Calculated properties

At the r2SCAN+rVV10 level, a surface O atom (bonded to 3 Mo, and to Hf of the adsorbate; 0.1 Å above the adsorbate-free surface's top heavy atom; one of 2 alike) beside intact adsorbed Hf(NMe2)4 on Mo(110) with one threefold-site O atom per two top-layer Mo atoms (2×1 periodicity) (0.89 nm⁻² coverage) (remark: partly dissociated, with a bond stretched by over 18%; at best metastable, as a reacted form is lower) shows a minimum bond distance r$_{min}$(O–Mo) of 2.05 angstrom, a maximum O–Mo bond length of 2.22 angstrom and a bond length between surface O and adsorbate Hf of 2.18 angstrom.